Computed values

| crystal | space group | system | theory | remark | formation energy from the elements [eV per atom] | measured |
|---|---|---|---|---|---|---|
| HfZrSSe3 | Pm | - | rev-vdW-DF2 | - | -1.45 | - |
| CrB-type YGe | Cmcm | - | N12 | - | -0.97 | - |
| Ti-Zn-Cd-Mg compound Ti2ZnCdMg4 | P4/mmm | superlattice, 2/2 stacking | DFT-LDA | doubtful: it includes the strain energy of another functional's geometry | 0.03 | - |
| PtSe3TaTe | P3m1 | - | rVV10 | - | -0.39 | - |
| Ta2Nb2C3 | R-3m | 2 + 2 superlattice | DFT-LDA | doubtful: it includes the strain energy of another functional's geometry | -0.69 | - |
| Ba4CuAuAs2 (barium copper gold arsenide) | P4/mmm | superlattice, 1/1 stacking | hybrid DFT (HSE06) | - | -0.88 | - |
| Ta-Ti-Ru compound TaTiRu2 | Pccm | superlattice, 2/2 stacking | DFT (PBEsol) | - | -0.23 | - |
| BiGeInSe | P3m1 | - | MACE-MPA-0+D3(BJ) (machine-learned potential) | - | -0.13 | - |
| YNi2In | Pmma | - | SevenNet-l3i5 (machine-learned potential) | - | -0.47 | - |
| ZnSiSbAs | C2 | 3 + 3 superlattice | DFT (PBEsol) | - | -0.03 | - |
| CoNiAlSi2 | P2/c | 2 + 2 superlattice | hybrid DFT (HSE06) | doubtful: it includes the strain energy of another functional's geometry | -0.45 | - |
| LaGaTe2 (lanthanum gallium telluride) | Pmn21 | - | MS-PBEl | doubtful: it includes the strain energy of another functional's geometry | -1.12 | - |
| V-Rh compound VRh | P4/mmm | - | MACE-MPA-0 (machine-learned potential) | - | -0.37 | - |
| Pb-Zr compound PbZr3 | I4/mmm | - | DFT (r2SCAN) | - | -0.22 | - |
| A15 V3Si | Pm-3n | - | hybrid DFT (HSE06) | - | -0.56 | formation enthalpy = -36.9 kcal/mol (298 K) |
| Sr-Al-Sn compound Sr2Al2Sn3 | C2/m | - | rMS-RPBEl | doubtful: it includes the strain energy of another functional's geometry | -0.35 | - |
| PtAg5 | P4/mmm | - | PET-MAD-S 1.6 (machine-learned potential) | - | 0.00 | - |
| Mg-Pd-Cu compound MgPd3Cu2 | P-3m1 | - | MS-B86bl | doubtful: it includes the strain energy of another functional's geometry | -0.37 | - |
| Sr-Au-Sn-Pb compound SrAuSnPb | C2/m | superlattice, 2/2 stacking | DFT (r2SCAN) | - | -0.54 | - |
| Ag2AlGaO4 (silver aluminum gallium oxide) | P-6m2 | superlattice, 2/2 stacking | OFR2 | - | -1.69 | - |
| YLuBi2O8 (yttrium lutetium bismuth oxide) | P-1 | superlattice, 2/2 stacking | DFT (r2SCAN) | - | -2.19 | - |
| CHfNbSe | P-6m2 | - | PET-OMAD-S (machine-learned potential) | - | -1.02 | - |
| PtGeTe | P213 | - | DFT-LDA | doubtful: it includes the strain energy of another functional's geometry | -0.47 | - |
| ordered GaTe0.5Se0.5 | - | free-standing 2D crystal | DFT (r2SCAN) | doubtful: it includes the strain energy of another functional's geometry | -0.52 | - |